Simulation summary

ZrPd6Au2 (C2/m), (100) surface, 16.8 Å film | TASK | DOS within ~0.2 eV of EF: 0.420 states/eV per atom